First-principles data

| Crystal | Case | Theory | Remark | Detachment energy of one atom to an isolated adatom [eV] |
|---|---|---|---|---|
| a 4-atom Zn cluster on bare Si(100), with buckled dimers (p(2×2)) | lowest form found, unreacted with the surface | rev-vdW-DF2 | the same calculation in r2SCAN+rVV10 missed its lab check; may include a change of the surface itself | 0.15 |
| a 4-atom Sn cluster on bare C54-TiSi2(001) | lowest form found, unreacted with the surface | RPBE | the same calculation in r2SCAN+rVV10 missed its lab check; rests on an intact structure that is metastable against reacting with the surface; the thin slab distorts; the surface is metastable, as it has a lower form | -0.08 |
| Mo_5/h-La₂O₃(0001) (bare) | lowest-energy structure found, unreacted with the surface | DFT-PBEsol | the same calculation in r2SCAN+rVV10 missed its lab check; the program warned about an electronic state | 3.98 |
| Re_3 cluster on α-cristobalite SiO₂(101) functionalized with F at 4.9 per nm² | lowest-energy structure found, unreacted with the surface | r2SCAN+rVV10 | this method missed its lab check; may include a change of the surface itself; rests on an intact structure that is metastable against reacting with the surface | 3.65 |